Computed values

With DFT (r2SCAN), we obtain for LuCu₂ in Imma a heat of formation of -0.27 eV per atom.